Computed values

Task: estimate the ωB97M-V//ωB97X-D3(BJ) result for the gas-phase dissociation SeOCl2⁺ → SeOCl⁺ + Cl (remark: not checked against measurements).
Answer: dissociation energy at 0 K 0.98 eV

Q: What does HISS give for interstitial O near the interface of amorphous SiO2 on amorphous InGaZnO4 (1.7 Å into the amorphous InGaZnO4 from interface 2, bonded to 1 O at charge +2, bonded to 1 Ga + 1 In + 1 Zn at charge -2) (remark: one site in one model; not converged with the cell's size; the same calculation in HSE06 missed its lab check)?
A: The effective correlation energy U (charge +1) is 0.69 eV, the effective correlation energy U (charge 0) is 1.98 eV and the effective correlation energy U (charge -1) is -1.47 eV.

Task: estimate the B2GP-PLYP-D3(BJ)//ωB97X-D3(BJ) result for gaseous Hf(NMe2)(OMe) (name: (dimethylamido)(methoxo)hafnium) (remark: not checked against measurements).
Answer: vertical ionization energy 6.18 eV and adiabatic ionization energy 5.85 eV

Q: What does detailed balance with unit sticking on rev-vdW-DF2 give for SiCl3OH/MoSi2(10-11) (hexagonal phase, Si termination) (remark: this method missed its lab check on binding energies)?
A: The log10 of the desorption rate constant in s⁻¹ (200 °C) is 11.4, the log10 of the desorption rate constant in s⁻¹ (300 °C) is 12.3 and the log10 of the desorption rate constant in s⁻¹ (400 °C) is 12.8.

Q: What does PBE0-D3(BJ) on r2SCAN+rVV10 geometries give for one Ar atom in Al3O3N in non-crystalline form (most favorable site in one cell, center to nearest glass atom 2.14 Å before insertion, shortest contact after insertion 2.49 Å for Ar–Al) (remark: not checked against measurements; a learned potential made the glass; bonds of the glass change)?
A: The solution energy (from the free gas, negative if bound) is 2.22 eV.

Q: What does r2SCAN+rVV10 give for CF3COOH/anatase-TiO2(101), clean surface (coverage 0.86 × 10¹⁴ cm⁻², molecular state)?
A: The net Bader charge on the adsorbate is -0.02 e and the vacuum level shift on adsorption is 0.08 eV.

Task: estimate the LC-ωPBE-D3(BJ)/SMD//B3LYP-D4 result for the aqueous cleavage of the Si-O bond of Si(CH3)3-OH (a cluster model of a low-k organosilicate) by HF2⁻ (3 further explicit waters, etchant at 1 mol/L, direct path with no adduct) (remark: this method missed its lab check).
Answer: Gibbs energy barrier at 25 °C (largest rise from the reactants or any minimum reached first) 82.4 kJ/mol and log10 of the Eyring rate per bond in s⁻¹ (25 °C, 1 mol/L of etchant) -1.6

Task: estimate the r2SCAN result for a Zn atom (bonded to 3 O and 1 H; to 4 O without the defect; 1.75 Å from the defect) at interstitial H (charge -1; as H on metal; nearest metals Zn at 1.7 Å, Zn at 1.8 Å, Zn at 2.9 Å, In at 3.0 Å and Ga at 3.6 Å) in amorphous InGaZnO4 of low density (5.24 g/cm³) (remark: not checked against measurements; a learned potential made the glass; usually not the lowest form at this charge; includes a lasting rearrangement of the glass; without the cell's charged background, about 0.2 eV higher per unit of positive charge; with the core hole its sign may differ).
Answer: initial-state Zn 1s binding-energy shift (relative to its element's mean in the defect-free film) 0.36 eV and initial-state Zn 1s binding-energy shift (relative to the same atom without the defect) 0.17 eV

Q: What does RPBE//rev-vdW-DF2 give for the decomposition of C2H5* to C2H4* and H* on the Sc/Si-terminated (010) surface of ScSi indexed with c < a < b (remark: not checked against measurements)?
A: The reaction energy (each species adsorbed separately) is 0.42 eV.

Q: What does PBE0-D3(BJ)/SMD//B3LYP-D4 give for the aqueous cleavage of the Si-Sb bond of SiH2(OH)-SbH2 (a cluster model of antimony-doped silicon) by HF (3 additional explicit water molecules, 1 M etchant, associative mechanism) (remark: this method missed its lab check; in ωB97M-V/SMD it lies below a neighboring minimum, so is no barrier from that side)?
A: The Gibbs energy of the second transition state relative to the separated reactants (Si-Sb breaks, 25 °C) is 51.0 kJ/mol and the Gibbs energy of the third transition state relative to the separated reactants (H transfer, 25 °C) is 34.3 kJ/mol.

Task: estimate the PBEsol result for La/V co-substituted anatase TiO2 with 1 La and 1 V on the Ti sublattice per 8 f.u. (lowest-energy config. found, stress σ = 0, s.g. P1, ideal anatase axes a ≤ b) (remark: not checked against measurements; functionals give different space groups; the cell is polar, so this may be a frozen ferroelectric's response; includes local shifts around the defects).
Answer: ionic polarization from formal charges 8.3 μC/cm²

Q: What does optB88-vdW//rev-vdW-DF2 give for an adlayer of iPr-dad on Si-terminated NiSi2(111) (1.54 nm² cell, iPr-dad: 1,4-diisopropyl-1,4-diazabutadiene) (remark: not checked against measurements; the surface itself rearranges; a forced packing, past saturation)?
A: The mean adsorption energy per adsorbate (negative if bound) (2.6 per nm²) is -1.27 eV and the mean adsorption energy per adsorbate (negative if bound) (3.3 per nm²) is 0.23 eV.

Q: What does ωB97M-V/SMD//B3LYP-D4 with no outer waters give for the aqueous half-reaction [MoO(OH)(H2O)4]²⁺ + H⁺ + e⁻ ⇌ [MoO(H2O)5]²⁺ (remark: this method missed its lab check; the method's mean absolute error on like measurements is 0.49 V)?
A: The standard reduction potential vs SHE is 0.45 V.

Task: estimate the PBE0-D3(BJ) result for the gas-phase reaction RuCpEt(CO)2 → RuEt(CO)2 + Cp.
Answer: shortest Ru-C distance to the leaving ligand in the reactant 2.265 Å, longest Ru-C distance to the leaving ligand in the reactant 2.274 Å, total Wiberg-Mayer bond order to the leaving ligand 1.09, Bader charge on the leaving ligand in the reactant -0.22 e and electronic dissociation energy to unrelaxed fragments 498 kJ/mol

Task: estimate the HSE06 ΔSCF on r2SCAN geometries result for interstitial O in zinc blende gallium arsenide in F-43m (charge 0, atom: As with 1 O at 1.76 Å and 3 Ga at 2.43 to 2.45 Å, 1.8 Å from the defect) (remark: such values missed their lab check; one k-point can split like atoms by about 0.3 eV; r2SCAN's shift here is within 25% of that measured for like bonds).
Answer: core-level As 3d binding-energy shift (relative to the perfect crystal) 0.59 eV

Q: What does r2SCAN+rVV10 give for the reaction N-H* + PCl3 → N-PCl2* + HCl on NH2/OH/NH-terminated amorphous Si2N2O (1.7, 3.4 and 3.4 groups/nm², respectively) (1.18 nm² of surface per supercell) (remark: this method missed its lab check on barriers; its edge-sharing tetrahedra may be unusually reactive; one patch of a glass that a learned potential made; the saddle covers only part of the step; the slab has a lower form)?
A: The activation barrier (from the adsorbed state) is 0.92 eV and the transition-state energy (relative to the separated reactants) is 0.38 eV.